Mn2RhN (R3m) by r2SCAN => mean Bader basin volume (Mn) 9.5 Å³, mean Bader basin volume (Rh) 17.3 Å³, mean Bader basin volume (N) 9.8 Å³
scandium(III) fluoride (ScF3) (#167) by r2SCAN => mean Bader basin volume (Sc) 8.1 Å³, mean Bader basin volume (F) 16.7 Å³